Crystal & Space group & Method & Result \\
\hline
KSrF3 & R3c & r²SCAN & maximum electromechanical coupling coefficient k_t² 0.2 %; highest longitudinal piezoelectric charge constant 6.0 pC/N; maximum longitudinal piezoelectric constant e33 0.07 C m⁻²; maximum piezoelectric voltage constant g33 101.4 mV m/N; hydrostatic piezoelectric strain constant 0.2 pC/N; maximum shear piezoelectric coefficient 6.7 pC/N \\
KCaIrH6 & F-43m, no. 216 & r²SCAN & maximum electromechanical coupling coefficient k_t² 7.9 %; highest longitudinal piezoelectric charge constant 17.6 pC/N; maximum longitudinal piezoelectric constant e33 0.69 C m⁻²; maximum effective transverse piezoelectric coefficient e31,f 0.74 C m⁻²; maximum piezoelectric voltage constant g33 173.9 mV m/N; maximum energy harvesting figure of merit e31,f²/ε 5.9 GPa \\